Computed values

* α-cristobalite SiO2(101) surface with 4.9 single silanol groups/nm², reaction O-H* + Si(OEt)4 + MeNH2 → O-Si(OEt)3* + EtOH + MeNH2 (first ligand exchange), simulation cell of area 1.63 nm²: HSE06-D3(BJ)//r²SCAN+rVV10 with a ωB97M-V cluster correction (remark: r2SCAN+rVV10 missed its lab check on barriers) E_a (from the adsorbed state) 0.75 eV, ΔE‡ relative to separated reactants -1.39 eV, reverse activation energy relative to the adsorbed products 1.06 eV, maximum rise in energy from any state to a later one on the full reaction and desorption profile 1.57 eV